First-principles data

Task: estimate the r²SCAN result for Ba₂AuSi(11-20) surface (space group R3m) (thickness t = 4.4 Å).
Answer: surface energy σ 0.5 J m-2

Task: estimate the HSE result for the (110) surface of MnAu2Sn6 (space group Immm) (11.1 Å film) (remark: doubtful: it includes the strain energy of another functional's geometry).
Answer: surface energy σ 0.5 J m-2

Q: What does GGA-PBEsol give for CaMgAu₄In₂(11-20) surface (space group R-3m) (thickness t = 7.1 Å)?
A: The surface energy σ is 0.8 J m-2.

Q: What does PET-MAD-S 1.6 (machine-learned potential) give for VMoP₂(10-10) surface (space group P-3m1) (thickness t = 8.1 Å)?
A: The surface energy σ is 1.7 J m-2.

Q: What does r2SCAN+D3(BJ)-ATM give for indium tantalate(100) surface (space group Cmmm) (thickness t = 16.9 Å)?
A: The surface energy σ is 2.5 J m-2.

Q: What does r²SCAN give for TiNb₂Mo(110) surface (space group F-43m) (thickness t = 6.8 Å)?
A: The surface energy σ is 2.2 J m-2.

Task: estimate the PET-OMat-S (machine-learned potential) result for Ag₅Al(10-10) surface (space group P-62m) (thickness t = 4.3 Å).
Answer: surface energy σ 0.9 J m-2

Task: estimate the SevenNet-l3i5 (machine-learned potential) result for CaMnF₆(010) surface (space group C2/m) (thickness t = 5.7 Å).
Answer: surface energy σ 0.5 J m-2

Task: estimate the MACE-MPA-0 (machine-learned potential) result for the (010) surface of TaNbMo2 (space group Cmm2) (6.9 Å film).
Answer: surface energy σ 2.5 J m-2

Task: estimate the r2SCAN+SOC result for WMo₂Si₆(001) surface (space group Fmmm) (thickness t = 20.3 Å).
Answer: surface energy σ 2.3 J m-2

Task: estimate the LDA result for Ag₂Cu₇(101) surface (space group I4/mmm) (thickness t = 10.9 Å) (remark: doubtful: it includes the strain energy of another functional's geometry).
Answer: surface energy σ 1.8 J m-2

Task: estimate the HSE result for FrKCl₂(11-20) surface (space group R-3m) (thickness t = 11.7 Å).
Answer: surface energy σ 0.2 J m-2

Task: estimate the r²SCAN result for MgZn₂Se₂Te(010) surface (space group Cm) (thickness t = 4.2 Å).
Answer: surface energy σ 0.3 J m-2

Q: What does r²SCAN give for the (11-20) surface of VTa2NbC4 (space group R-3m) (6.2 Å film)?
A: The surface energy σ is 3.3 J m-2.

Q: What does AM05 give for La₃In₂Ge(10-10) surface (space group P-3m1) (thickness t = 18.6 Å) (remark: doubtful: it includes the strain energy of another functional's geometry)?
A: The surface energy σ is 1.0 J m-2.

Q: What does SG4 give for cadmium metastannate(010) surface (space group P2₁/m) (thickness t = 8.1 Å) (remark: doubtful: it includes the strain energy of another functional's geometry)?
A: The surface energy σ is 1.1 J m-2.